DFT results

At the r2SCAN meta-GGA level, vanadium-site molybdenum (Mo_{V}) (4-fold site) in triclinic MgO₁₀V₄ (P1̄) (1 of 8 replaced) shows a net spin moment of the cell of 5 μB and a largest spin moment on one atom of 1.186 μB.